Calculated properties

Crystal, Space group, System, Functional, Remark, Result
TiHf2GeO8, P2, "neutral germanium-on-hafnium antisite defect (Ge_{Hf}) (site 2 of 2), 36 atoms per supercell, pure elements as reference", r²SCAN, doubtful: two programs disagree under PBEsol, defect formation energy 6.40 eV
NiCoCuS4, Imma, -, LDA, -, density of states within about 0.4 eV of the Fermi level 0.493 states/eV per atom
Pd5Sn, R32, "(10-10) surface, 8.3 Å film", r²SCAN, -, calculated band gap 0.00 eV
MgTi3O6, -, "(11-20) film, about 8 Å thick (on the ordered crystal's own axes), with Se for the outermost O", GGA-PBEsol, -, electron affinity 4.92 eV
Hf4Pd, I4/mmm, -, PBEsol+DMFT, -, largest lasting moment of a d shell in the paramagnet 0.025 μB; largest instantaneous moment of a d shell 0.794 μB; mass enhancement of the quasiparticles 1.003
SnCa4P, P4/mmm, -, GGA-PBEsol, -, density of states within about 0.4 eV of the Fermi level 0.392 states/eV per atom
GaAg2SrSi(100), I4mm, 6.7 Å thick film, HSE, -, calculated band gap 0.00 eV
Bi2Ca4O, I4/mmm, "neutral calcium-site vacancy (V_{Ca}) (14-fold site), 35 atoms per supercell", r²SCAN, -, largest shift of a host atom 0.195 Å
FeBaSi3, -, "film with its surfaces parallel to the (100) planes, ~8 Å thick, indexed on the ordered crystal's axes", LDA, -, work function 3.49 eV
CuScSe2(11-20), P3m1, 3.9 Å thick film, HISS, -, calculated smallest direct gap 2.794 eV
TaHfVO6(100), P4_2nm, 4.7 Å thick film, r²SCAN, -, electron affinity 4.12 eV
Zr4Hf3CN6, P1, "boron on the nitrogen site (B_{N}) (site 1 of 6), 1 out of 12", LDA, -, density of states within about 0.4 eV of the Fermi level 0.283 states/eV per atom
ordered Ge0.5Si0.5O2(001), P2_1/c, 4.7 Å thick film, AM05, -, electron affinity 3.56 eV
Al2MoZr3N2(11-20), P3m1, 7.9 Å thick film, HSE, -, calculated band gap 0.00 eV
Ni9Co3Fe4, P-4m2, -, PET-OMat-S (machine-learned potential), -, elastic constant C44 136.8 GPa; Poisson's ratio (Hill average) 0.267
Al2Sc3As3Se3, Pmm2, -, HSE, -, calculated band gap 2.15 eV
AlAu4Y5(110), P4/mmm, 10.1 Å thick film, WC, doubtful, density of states within about 0.2 eV of the Fermi level 0.803 states/eV per atom
L12 SnPd3, Pm-3m, "magnesium on the tin site (Mg_{Sn}), 1 out of 8", LDA (VWN), doubtful, net spin moment of the cell 0.000 μB
Au2Zr, -, "film with its surfaces parallel to the (110) planes, roughly 10 Å in thickness, outermost Au sites occupied by Pd", GGA-PBEsol, -, work function 4.24 eV
Al2Ga5P7, R3m, "neutral lithium in an interstitial position (Li_{i}), 42 atoms per supercell, pure elements as reference", BEEF-vdW, doubtful: it includes the strain energy of another functional's geometry, defect formation energy 0.90 eV
USbAsO6, Cm, "sheet, 1 layer", rVV10, -, calculated smallest direct gap 2.100 eV
KVHFCl2, Pmmm, -, GGA-PBEsol, -, volume 18.7 Å³ per atom
ordered Ba0.5Sr0.5Au2, Immm, -, GGA-PBEsol, -, elastic Debye temperature 152.1 K
NiPdCo6(11-20), P3m1, 3.8 Å thick film, HSE, "doubtful: the run may have ended in a false, metastable or unconverged electronic or spin state", work function 4.10 eV
NiKCs2F6(110), Fm-3m, 9.4 Å thick film, WC, -, calculated band gap 0.00 eV
NiY5Se4(100), I4/m, 8.9 Å thick film, r²SCAN, -, work function 2.74 eV
MoW3GeSi7, Imm2, "neutral germanium-on-silicon antisite defect (Ge_{Si}) (site 2 of 5), 36 atoms per supercell", r²SCAN, -, mean outward shift of the defect site's first shell of neighbours 0.025 Å; largest shift of a host atom 0.031 Å
Ga2In5AsSb6, P1, -, r²SCAN, -, lattice constant a 4.507 Å; lattice constant b 10.05 Å; lattice constant c 11.03 Å
Y2Sb4O8BrCl, I4/mmm, -, r²SCAN, -, volume 15.9 Å³ per atom
Fe6MgGe4, -, "film with its surfaces parallel to the (0001) planes, ~13 Å thick, indexed on the ordered crystal's axes", r²SCAN, -, net moment 1.28 μB per atom
Mg3PdAl3SnGe, P-6, -, HSE, -, calculated band gap 0.00 eV
Y2ScAs2, P4/mbm, "Al substituting for As, 1 in 12", r²SCAN, -, lattice constant a 7.537 Å; lattice constant c 4.033 Å; mean distance from the doped site to its 9 nearest neighbours 2.984 Å; change in volume per atom 0.749 %